First-principles data

* titanium iron telluride (TiFeTe$_{4}$) (P2/m): LDA (remark: doubtful: it includes the strain energy of another functional's geometry) formation energy from the elements -0.3 eV/atom
* T1-phase NbNaO$_{3}$ (Cmcm): LDA (remark: doubtful: it includes the strain energy of another functional's geometry) formation energy from the elements -2.8 eV/atom [measured: NbNaO3 (rhombic, Pbcm): formation enthalpy -2.747 eV/atom (298 K)]
* zinc gallium aluminum oxide (ZnGaAlO$_{4}$) (Imma): LDA (remark: doubtful: it includes the strain energy of another functional's geometry) formation energy from the elements -2.5 eV/atom
* K$_{2}$Mg$_{2}$SbBi (P4mm): PET-OMat-S (machine-learned potential) formation energy from the elements -0.5 eV/atom
* ruthenium gold aluminum boride (Ru$_{3}$AuAlB$_{7}$) (Pm): rSCAN (remark: doubtful: it includes the strain energy of another functional's geometry) formation energy from the elements 0.0 eV/atom
* GaInSSe (P$\bar{6}$m2): rVV10 formation energy from the elements -0.6 eV/atom
* AlGaPSb (P3m1): PW91 (remark: doubtful: it includes the strain energy of another functional's geometry) formation energy from the elements -0.3 eV/atom
* SiWO$_{5}$ (I4mm): r2SCAN formation energy from the elements -2.3 eV/atom
* tantalum vanadium carbide (Ta$_{2}$VC$_{3}$) (P$\bar{3}$m1): PBEsol formation energy from the elements -0.6 eV/atom
* yttrium scandium nitride (YSc$_{2}$N$_{3}$) (C2/m): r2SCAN formation energy from the elements -2.1 eV/atom
* W2GeSi3 (Amm2): SevenNet-0 (machine-learned potential) formation energy from the elements -0.3 eV/atom
* Ba2PbSnO6 (P4/mmm): r2SCAN (remark: doubtful: it includes the strain energy of another functional's geometry) formation energy from the elements -2.2 eV/atom